formula	symmetry	theory	calculated minimum direct band gap [eV]
Ga6P5As	Cm	HSE06@PBE	1.687